Computed values

Calculations on C14H13NOS (P21) with r²SCAN+rVV10 yield a hole mass (at 2° from c) of 6.1 m_e and a hole mass (along b) of 9.2 m_e. With r²SCAN+rVV10, we obtain for TlPdH2Cl8 (P-1) a hole mass (at 5° from [110]) of 31 m_e. With r²SCAN+rVV10, we obtain for CsKSnI4 (I4mm) a hole mass (in the ab plane) of 0.089 m_e. Calculations on Li2OsO5 (Cc) with r²SCAN yield a hole mass (at 11° from the normal to the bc plane) of 3.4 m_e, a hole mass (at 11° from c) of 10 m_e and a hole mass (along b) of 24 m_e. With r²SCAN+rVV10, we obtain for PuSnBr6 (C2/m) a hole mass (along [101]) of 1.5 m_e, a hole mass (along b) of 6.0 m_e and a hole mass (along [10−1]) of 6.9 m_e. Calculations on UI2Cl (Cmcm) with r²SCAN+rVV10 yield a hole mass (along a) of 0.67 m_e and a hole mass (along c) of 12 m_e. With r²SCAN, we obtain for orthorhombic calcium metastannate a hole mass (along c) of 3.0 m_e, a hole mass (along a) of 4.1 m_e and a hole mass (along b) of 5.2 m_e. With r²SCAN+rVV10, we obtain for Na3SmSc2Te6 (C2/m) a hole mass (along a) of 0.32 m_e, a hole mass (along b) of 0.34 m_e and a hole mass (normal to the ab plane) of 2.8 m_e. Calculations on C2H4O (P21/c) with r²SCAN+rVV10 yield a hole mass (along b) of 2.7 m_e, a hole mass (at 2° from the normal to the ab plane) of 6.7 m_e and a hole mass (at 2° from a) of 10 m_e. Calculations on Na4ZnMnO6 (C2) with r²SCAN+U yield a hole mass (at 3° from the normal to the ab plane) of 1.4 m_e, a hole mass (along b) of 5.4 m_e and a hole mass (at 3° from a) of 6.6 m_e. With r²SCAN+rVV10, we obtain for C7H8O2 (P21/c) a hole mass (at 4° from a) of 2.2 m_e, a hole mass (along b) of 2.7 m_e and a hole mass (at 4° from the normal to the ab plane) of 15 m_e. Calculations on aluminum(III) oxide (Al2O3) (Cmc21) with r²SCAN yield a hole mass (along a) of 3.4 m_e, a hole mass (along b) of 5.8 m_e and a hole mass (along c) of 8.5 m_e. Calculations on C17H11N5O2 (P-1) with r²SCAN+rVV10 yield a hole mass (at 23° from [01−1]) of 0.54 m_e and a hole mass (at 4° from a) of 6.8 m_e. Calculations on VHTeSe (R3m) with r²SCAN+rVV10 yield a hole mass (in the ab plane) of 1.6 m_e and a hole mass (along c) of 1.0 m_e. Calculations on Hf2ZrSe6 (C2/m) with r²SCAN+rVV10 yield a hole mass (at 19° from [10−1]) of 2.2 m_e and a hole mass (across that direction) of 0.26 m_e. Calculations on Cs2Li2PuO6 (R-3m) with r²SCAN yield a hole mass (in the ab plane) of 7.0 m_e and a hole mass (along c) of 6.7 m_e. Calculations on Ca3Ce2TiP6 (C2/m) with r²SCAN yield a hole mass (along a) of 0.81 m_e, a hole mass (along b) of 0.81 m_e and a hole mass (normal to the ab plane) of 1.3 m_e. With r²SCAN+rVV10, we obtain for ordered Cs2Rb0.5Na0.5Sb (P-6m2) a hole mass (in the ab plane) of 2.6 m_e and a hole mass (along c) of 8.1 m_e. With r²SCAN, we obtain for KCrHfS4 (Pm) a hole mass (along a) of 0.39 m_e and a hole mass (along b) of 1.1 m_e. Calculations on K4Ho3BiTe8 (R-3m) with r²SCAN+rVV10 yield a hole mass (in the ab plane) of 0.50 m_e and a hole mass (along c) of 3.0 m_e. Calculations on SrZnCr(PO4)2 (P-1) with r²SCAN+U yield a hole mass (along a) of 4.6 m_e. With r²SCAN+rVV10, we obtain for C6H10NNaO9S (P-1) a hole mass (along a) of 6.1 m_e and a hole mass (at 5° from the normal to the ac plane) of 34 m_e. Calculations on CsHgCdF6 (C2/m) with r²SCAN yield a hole mass (at 7° from the normal to the ab plane) of 4.1 m_e, a hole mass (along b) of 6.8 m_e and a hole mass (at 7° from a) of 11 m_e. Calculations on Ba2ScAlSe5 (Cmc21) with r²SCAN+rVV10 yield a hole mass (along b) of 0.66 m_e, a hole mass (along c) of 2.2 m_e and a hole mass (along a) of 2.6 m_e. With r²SCAN, we obtain for Cs2CdThO4 (P2/m) a hole mass (at 3° from the normal to the bc plane) of 1.3 m_e, a hole mass (along b) of 1.7 m_e and a hole mass (at 3° from c) of 4.9 m_e. With r²SCAN, we obtain for AcPdTeO6 (P-31c) a hole mass (in the ab plane) of 18 m_e and a hole mass (along c) of 9.1 m_e. Calculations on Sr4LaFe4CrO15 (Cm) with r²SCAN+U yield a hole mass (along b) of 2.0 m_e. Calculations on Zn2(HPO3)2·5H2O (P-1) with r²SCAN yield a hole mass (at 12° from the normal to the bc plane) of 7.9 m_e, a hole mass (at 8° from [01−1]) of 25 m_e and a hole mass (at 16° from [011]) of 31 m_e. Calculations on LaGaSe2 (P21/m) with r²SCAN+rVV10 yield a hole mass (along b) of 0.20 m_e, a hole mass (along a) of 0.24 m_e and a hole mass (along c) of 1.4 m_e. With r²SCAN+rVV10, we obtain for (N2H6)(HPO3F)2 (C2/c) a hole mass (along b) of 2.3 m_e and a hole mass (along c) of 3.2 m_e. Calculations on Ti(SO4)2 (C2/m) with r²SCAN+rVV10 yield a hole mass (normal to the bc plane) of 6.9 m_e, a hole mass (along b) of 9.3 m_e and a hole mass (along c) of 12 m_e. Calculations on IrTe8I5 (P-1) with r²SCAN+rVV10 yield a hole mass (at 22° from a) of 0.90 m_e, a hole mass (at 11° from [1−11]) of 1.7 m_e and a hole mass (at 16° from [011]) of 5.9 m_e.